DFT results

At the DFT-r2SCAN level, Ba5 Br5 Ge1 [#12] shows an E<sub>form</sub> of -1.91 eV/atom. At the DFT-r2SCAN level, Al3 Mg1 Ni12 [#123] shows an E<sub>form</sub> of -0.33 eV/atom. According to r2SCAN+U, Mg2 O3 V1 [#139] has an E<sub>form</sub> of -2.73 eV/atom. At the DFT-r2SCAN level, Ga9 Rh2 Sc3 [#71] shows an E<sub>form</sub> of -0.67 eV/atom. According to r2SCAN+rVV10, Pd3 Rh1 Sb8 [#10] has an E<sub>form</sub> of -0.39 eV/atom. According to DFT-r2SCAN, Au3 In1 Li6 [#11] has an E<sub>form</sub> of -0.46 eV/atom. At the r2SCAN+rVV10 level, calcium diazide (Ca(N<sub>3</sub>)<sub>2</sub>) [#70] shows an E<sub>form</sub> of -0.26 eV/atom. Measurements on it find a formation enthalpy of 14.6 kJ/mol. At the DFT-PBEsol level, Sc2NiAs [P21/m] shows an E<sub>form</sub> of -0.93 eV/atom. At the DFT-HSE06 level, O4 Y2 [#164] shows an E<sub>form</sub> of -2.97 eV/atom. At the DFT-r2SCAN level, F7 Lu1 Pt1 [#14] shows an E<sub>form</sub> of -2.81 eV/atom. According to DFT-r2SCAN, AuCu3-type YIn<sub>3</sub> has an E<sub>form</sub> of -0.53 eV/atom. According to r2SCAN+U, Fe6 O15 Ti4 [#2] has an E<sub>form</sub> of -2.41 eV/atom. According to r2SCAN+rVV10, CdZnS2 [P-4m2] has an E<sub>form</sub> of -0.86 eV/atom. According to DFT-r2SCAN, Bi1 Sc3 Te2 [#194] has an E<sub>form</sub> of -1.19 eV/atom. According to DFT-r2SCAN, Cu1 F6 Ni1 [#148] has an E<sub>form</sub> of -1.79 eV/atom. According to r2SCAN+rVV10, Bi2 Sn1 Te4 [#166] has an E<sub>form</sub> of -0.28 eV/atom. In the lab, Bi2 Sn1 Te4 (R-3m) shows a formation enthalpy of -170.5 kJ/mol (298 K, EMF).